Formula, Space group, Theory, Result
Rb2K2HgBi2, R-3m, r²SCAN+rVV10, mean atomic volume 47 Å^3/atom
Mg3Pd2Ga4, C2/m, r2SCAN, Vzz at the Pd nucleus 4.22 ×10²¹ V/m²; quadrupole asymmetry parameter for palladium 0.30; Pd quadrupolar coupling constant CQ (absolute value) 67.3 MHz; highest ν_NQR(Pd) 19.9 MHz